First-principles data

evGW0@r2SCAN predicts that CsKAu₂Se₂ in Amm2 has a computed band gap of 3.3 eV.
r²SCAN predicts that Rh4Ni in I4/m has a volume of 13 Å³ per atom.
optB88-vdW predicts that ordered Ba₀.₂₅Sr₀.₇₅O in Pm3̄m (under biaxial strain of +1% in the (001) plane) has a lowest optical phonon at the zone centre (negative if imaginary) of 83.90 cm⁻¹.
SevenNet-0 (machine-learned potential) gives V₃P in Pm3̄n a longitudinal speed of sound in a polycrystal of 6.616 km/s, a transverse speed of sound in a polycrystal of 3.013 km/s and an elastic Debye temperature of 435.5 K.